Computed values

Q: What does r2SCAN+rVV10 give for ordered Sn0.25Ge0.75O [P1] (+0.75% biaxial strain parallel to (001))?
A: The longest Ge bond length in the first coordination shell is 1.954 Å and the lattice strain perpendicular to the (001) planes is -0.449 %.

Task: estimate the r2SCAN meta-GGA result for Sn2GePb5 [Cmm2].
Answer: longest Ge bond length in the first coordination shell 2.793 Å

Task: estimate the r2SCAN meta-GGA result for the titanium nickel germanide TiNiGe [Pnma] ([010] axis strained uniaxially by +1%).
Answer: longest Ge bond length in the first coordination shell 2.687 Å and avg. transverse strain εT -0.328 %

Q: What does r2SCAN+rVV10 give for GaGeTe [C2/m] ([100] axis strained uniaxially by +2.25%)?
A: The longest Ge bond length in the first coordination shell is 2.500 Å and the avg. transverse strain εT is -0.473 %.

Q: What does r2SCAN meta-GGA give for ordered Sn0.375Si0.125Ge0.5 [Cm] ([001] axis strained uniaxially by -1.5%)?
A: The longest Ge bond length in the first coordination shell is 2.657 Å and the avg. transverse strain εT is 0.366 %.

Task: estimate the r2SCAN meta-GGA result for Sn2Ge5C [Cmm2].
Answer: longest Ge bond length in the first coordination shell 2.600 Å

Q: What does rVV10 give for CaGe3S4 [Pm] (+1.2% biaxial strain parallel to (010))?
A: The longest Ge bond length in the first coordination shell is 3.166 Å and the lattice strain perpendicular to the (010) planes is -0.664 %.

Q: What does r2SCAN meta-GGA give for TiGeSi2O8 [Immm]?
A: The longest Ge bond length in the first coordination shell is 1.950 Å.

Q: What does r2SCAN meta-GGA give for the palladium copper germanide Pd3Cu2Ge [Cmmm]?
A: The longest Ge bond length in the first coordination shell is 2.878 Å.

Q: What does HSE06 hybrid DFT give for Na2PbGeSe4 [Cm] (+0.75% biaxial strain in the (010) plane)?
A: The longest Ge bond length in the first coordination shell is 2.402 Å.

Task: estimate the r2SCAN meta-GGA result for orthorhombic Cu2GeSe3.
Answer: longest Ge bond length in the first coordination shell 2.505 Å

Task: estimate the r2SCAN meta-GGA result for GeTe2 [Fdd2] (-1.5% biaxial strain parallel to (001)).
Answer: longest Ge bond length in the first coordination shell 2.604 Å and lattice strain perpendicular to the (001) planes 1.620 %

Q: What does r2SCAN meta-GGA give for Ru5Ge [P2/m] (-1% uniaxial strain along [010])?
A: The longest Ge bond length in the first coordination shell is 2.795 Å and the avg. transverse strain εT is 0.384 %.